DFT results

Ba(H2O2)2(O2) [C2/c, monoclinic]
functional: r2SCAN meta-GGA
net magnetic moment: 0.00 μB per atom

RbZn4As3 [P4/mmm]
functional: HSE06 with spin-orbit coupling
excess of the least direct gap over the band gap with spin-orbit coupling in HSE06: 0.00 eV
valley splitting of the valence edge in HSE06: 0.000 meV

AgBTe2 [I-42d, tetragonal]
functional: r2SCAN+rVV10
density: 6.49 g/cm³
energy above competing phases: 180 meV/atom
cohesive energy: 3.47 eV/atom

LaGaSe2 [R-3m, rhombohedral]
functional: HSE06 hybrid DFT
calculated band gap: 1.39 eV